Calculated properties

Within LDA on r²SCAN+rVV10 geometries, a free-standing (001) film of 6 cation layers cut from monoclinic (P21/c) Hf0.5Zr0.5O2 (Hf and Zr in alternate planes, 2×1 cell, bare, doped with 2 Ga for Hf and 1 O vacancy per 53 Å² cell, dopants in the second cation layer at the face with the lower vacuum level before doping) (remark: not checked against measurements; includes a lasting rearrangement of the host) is found to have a solution energy (taking up β-Ga2O3 and giving off monoclinic HfO2) of 0.581 eV per Ga and a change on doping in the vacuum-level step (face with the higher vacuum level before doping minus face with the lower vacuum level before doping) of -0.50 eV. a free-standing (110) film of 6 cation layers cut from rutile (P42/mnm) TiO2 (2×1 cell, bare, doped with 2 Ga for Ti and 1 O vacancy per 38 Å² cell, dopants in the outermost cation layer) was studied in r²SCAN on r²SCAN+rVV10 geometries (remark: not checked against measurements), where its solution energy (taking up β-Ga2O3 and giving off rutile TiO2) equals 0.626 eV per Ga and its change on doping in the vacuum-level step (face near the dopants minus far face) equals -0.34 eV.